First-principles data

According to PBEsol, Cl substituting for Si at the coincidence interface of Pnma NiSi(010) with Ta-terminated WC-type TaN(0001) (solute coverage 1 atom per 1.42 nm², 5:19 coincidence cell, 7.4° rotation, TaN strained 3.5% and -3%) (remark: not checked against measurements; an idealized interface, with no sites tried inside the TaN) has a ΔE$_{seg}$ for the lowest-energy segregation site, bulk NiSi substitutional reference (negative = attractive) of -1.42 eV.